First-principles data

the aqueous cleavage of the Si-F bond of Si(OH)3-F by OH⁻, 4 further explicit waters, etchant at 1 mol/L, associative path by ωB97M-V/SMD//B3LYP-D4 (remark: this method missed its lab check) -> Gibbs energy barrier at 25 °C (largest rise from the reactants or any minimum reached first) 45.9 kJ/mol, log10 of the Eyring rate per bond in s⁻¹ (25 °C, 1 mol/L of etchant) 4.8, log10 of the second-order Eyring rate constant per bond in L mol⁻¹ s⁻¹ (25 °C, dilute limit) 8.9
the aqueous oxidation of the Si-H bond of SiH(SiH3)2-H (a cluster model of silicon) by HO2⁻, 6 further explicit waters, etchant at 1 mol/L, multistep oxidation by LC-ωPBE-D3(BJ)/SMD//B3LYP-D4 (remark: this method missed its lab check) -> Gibbs energy barrier at 25 °C (largest rise from the reactants or any minimum reached first) 112.7 kJ/mol, log10 of the Eyring rate per bond in s⁻¹ (25 °C, 1 mol/L of etchant) -6.9
aqueous cleavage of the Si-H bond of Si(CH3)3-H (a cluster model of hydrogen-rich SiC or SiCO) by F⁻, extra explicit waters: 3, etchant: 1 M, mechanism: associative, path: alternative to the lowest found by r2SCAN-D4/SMD//B3LYP-D4 (remark: this method missed its lab check) -> Gibbs energy barrier at 25 °C (largest rise from the reactants or any minimum reached first) 101.8 kJ/mol
aqueous-phase scission of the silicon–oxygen bond in Si(OH)3-OSi(OH)2F (a molecular model for SiO2) by HF, with 3 extra explicit water molecules and 1 M etchant, via an associative route by r2SCAN-D4/SMD//B3LYP-D4 (remark: this method missed its lab check) -> Gibbs energy barrier at 25 °C (largest rise from the reactants or any minimum reached first) 38.1 kJ/mol, log10 of the Eyring rate per bond in s⁻¹ (25 °C, 1 mol/L of etchant) 6.1
Ge-H bond cleavage of cluster GeH2(SiH3)-H (SiGe model) by F⁻(aq) with NH4⁺(aq), 3 extra explicit H2O, [preassociated etchant] = 1 M, direct route, no adduct by DLPNO-CCSD(T)/CBS//B3LYP-D4 plus ωB97M-V/SMD solvation (remark: this method missed its lab check; ωB97M-V's barriers for Ge and SiGe are far above those from measured etch rates) -> Gibbs energy barrier at 25 °C (largest rise from the reactants or any minimum reached first) 156.8 kJ/mol, log10 of the Eyring rate per bond in s⁻¹ (25 °C, 1 mol/L of preassociated etchant) -14.7
aqueous-phase oxidation of Si(OH)-Si at its Si-Si bond (corner site, H-passivated Si10 cluster, (111) model) by H2O2 with HCl, 3 extra waters included explicitly, relative to the preassociated etchant at 1 M, multistep oxidation path by r2SCAN-D4/SMD//B3LYP-D4 (remark: this method missed its lab check) -> Gibbs energy barrier at 25 °C (largest rise from the reactants or any minimum reached first) 80.8 kJ/mol, log10 of the Eyring rate per bond in s⁻¹ (25 °C, 1 mol/L of preassociated etchant) -1.4
Si(NH2)3-NH2 + H3PO4 reaction in water (Si–N bond breaking, silicon nitride cluster model), with 4 extra explicit water molecules and 1 M etchant, via an associative route by LC-ωPBE-D3(BJ)/SMD//B3LYP-D4 (remark: this method missed its lab check; ωB97M-V's Si-N barriers are far below those from measured etch rates) -> Gibbs energy barrier at 25 °C (largest rise from the reactants or any minimum reached first) 56.7 kJ/mol, log10 of the Eyring rate per bond in s⁻¹ (25 °C, 1 mol/L of etchant) 2.9
oxidative attack of aqueous HO2⁻ on the Ge–Si bond of the GeH(OH)2–SiH3 cluster model of SiGe, microsolvated by 3 additional H2O, c(etchant) = 1 mol/L, oxidation in multiple steps by PBE0-D3(BJ)/SMD//B3LYP-D4 (remark: this method missed its lab check; ωB97M-V's barriers for Ge and SiGe are far above those from measured etch rates) -> Gibbs energy barrier at 25 °C (largest rise from the reactants or any minimum reached first, even off the path) 25.4 kJ/mol
cleavage of the SiH(OH)-Si back bond (the Si-Si bond) by water with NH3 as helper on an edge of a ten-atom Si cluster capped with H, representing a Si(100) face, in aqueous solution, extra explicit waters: 3, etchant: 1 M, mechanism: associative, path: alternative to the lowest found by ωB97M-V/C-PCM//B3LYP-D4 (remark: this method missed its lab check; the vibrations don't confirm a saddle) -> Gibbs energy barrier at 25 °C (largest rise from the reactants or any minimum reached first) 61.0 kJ/mol
Si-C bond scission of SiF3-C2H5 by water in aqueous solution (cluster model of an as-made or plasma-exposed low-k film), associative pathway in pure water, 3 extra explicit H2O by LC-ωPBE-D3(BJ)/SMD//B3LYP-D4 (remark: this method missed its lab check) -> Gibbs energy barrier at 25 °C (largest rise from the reactants or any minimum reached first) 145.1 kJ/mol, log10 of the Eyring rate per bond in s⁻¹ (25 °C, in pure water) -12.6
aqueous etching of the Si-P bond in a SiF3-PH2 cluster modelling P-doped silicon by anionic HF2⁻, extra explicit waters: 3, etchant: 1 M, mechanism: associative, path: alternative to the lowest found by DLPNO-CCSD(T)/CBS//B3LYP-D4 plus ωB97M-V/SMD solvation (remark: this method missed its lab check; rough, as a constrained structure stands in for a saddle) -> Gibbs energy barrier at 25 °C (largest rise from the reactants or any minimum reached first) 61.5 kJ/mol
Si(CH3)(OH)2–CH3 + F⁻(aq) (Si–C cleavage, low-k OSG cluster model), with 3 extra explicit water molecules and 1 M etchant, via an associative route by LC-ωPBE-D3(BJ)/SMD//B3LYP-D4 (remark: this method missed its lab check) -> Gibbs energy barrier at 25 °C (largest rise from the reactants or any minimum reached first) 183.6 kJ/mol, log10 of the Eyring rate per bond in s⁻¹ (25 °C, 1 mol/L of etchant) -19.4
HF2⁻-mediated Si–N bond breaking with NH4⁺ participation in the SiCN model compound Si(CH2SiH3)(OH)2-NHSiH3 in water, microsolvated by 3 additional H2O, c(preassociated etchant) = 1 mol/L, associative path by r2SCAN-D4/SMD//B3LYP-D4 (remark: this method missed its lab check; ωB97M-V's Si-N barriers are far below those from measured etch rates) -> Gibbs energy barrier at 25 °C (largest rise from the reactants or any minimum reached first) 51.7 kJ/mol, log10 of the Eyring rate per bond in s⁻¹ (25 °C, 1 mol/L of preassociated etchant) 3.7
the aqueous cleavage of the Hf-O bond of HfF3-OHf(OH)3 (a cluster model of HfO2) by HF2⁻, 3 further explicit waters, etchant at 1 mol/L, a path on which the metal first binds the new group by ωB97M-V/SMD//B3LYP-D4 (remark: this method missed its lab check; the metal has fewer neighbors than in many solids, so may react far more easily than its film; the metal may hold too few waters; ωB97M-V's barriers on metals are below measured ones; forms with a further bridge, which can be much lower, were left out) -> Gibbs energy barrier at 25 °C (largest rise from the reactants or any minimum reached first) 56.4 kJ/mol, log10 of the Eyring rate per bond in s⁻¹ (25 °C, 1 mol/L of etchant) 2.9
Si(OH)3-Si(OH)3/HF2⁻ etch reaction (silicon cluster model, Si-Si bond breaking, aqueous), with 3 extra explicit water molecules and 1 M etchant, via an associative route by PBE0-D3(BJ)/SMD//B3LYP-D4 (remark: this method missed its lab check) -> Gibbs energy barrier at 25 °C (largest rise from the reactants or any minimum reached first) 73.7 kJ/mol, log10 of the Eyring rate per bond in s⁻¹ (25 °C, 1 mol/L of etchant) -0.1
aqueous reaction Ga(OH)2(H2O)-OSi(OH)3 + H3PO4 (Ga–O cleavage, Ga silicate cluster model), pathway with the entering group first bound to the metal, at 1 M etchant with 3 more explicit waters by ωB97M-V/C-PCM//B3LYP-D4 (remark: this method missed its lab check; the metal has fewer neighbors than in many solids, so may react far more easily than its film; the metal may hold too few waters; ωB97M-V's barriers on metals are below measured ones; forms with a further bridge, which can be much lower, were left out) -> Gibbs energy barrier at 25 °C (largest rise from the reactants or any minimum reached first) 35.0 kJ/mol, log10 of the Eyring rate per bond in s⁻¹ (25 °C, 1 mol/L of etchant) 6.7